First-principles data

Q: What does optB88-vdW//rev-vdW-DF2 give for O-covered Ru(10-15) surface (atomic O adlayer) (1.35 nm² cell)?
A: The E_f per adsorbate at 0.7 nm⁻² (average, referenced to O2(g)) is -3.21 eV, the E_f per adsorbate at 3.0 nm⁻² (average, referenced to O2(g)) is -3.12 eV, the E_f per adsorbate at 5.9 nm⁻² (average, referenced to O2(g)) is -2.80 eV, the E_f per adsorbate at 8.9 nm⁻² (average, referenced to O2(g)) is -2.59 eV, the E_f per adsorbate at 11.8 nm⁻² (average, referenced to O2(g)) is -2.43 eV and the E_f per adsorbate at 13.3 nm⁻² (average, referenced to O2(g)) is -2.33 eV.

Task: estimate the ωB97M-V//ωB97X-D3(BJ) result for the gas-phase dissociative electron attachment e⁻ + GaHMeCl → GaHMe⁻ + Cl (remark: not checked against measurements).
Answer: thermodynamic threshold energy at 0 K 3.61 eV

Q: What does r2SCAN+rVV10 give for the reaction 1/2 N2(g) → N(surface) on N-covered NiAl(110) at a coverage of 13.0 N atoms/nm², starting from the clean surface (0.92 nm² cell) (remark: this method missed its lab check; a rebuilt layer, which a real surface needn't reach)?
A: The mean reaction energy between zero coverage and this coverage is -0.65 eV and the coverage-averaged reaction energy, 8.7 nm⁻² → this coverage is -1.09 eV.

Task: estimate the r2SCAN+rVV10 result for an isolated slab with 6 metal-atom layers built from bulk ferroelectric Pca21 ZrO2 in the (010) orientation (polar axis c, with 2 HCl taken up on each face per 27 Å² cell) (remark: not checked against measurements).
Answer: layer-averaged cation Bader charge (cation layer 1 from the surface, mean of top and bottom) 2.63 e, layer-averaged cation Bader charge (cation layer 2 from the surface, mean of top and bottom) 2.68 e and layer-averaged cation Bader charge (cation layer 3 from the surface, mean of top and bottom) 2.68 e